Within RPBE, a (0 1 0)-oriented surface of Pt3PbSb2 in Cmcm is found to have an adsorption energy of H by RPBE of 0.03 eV.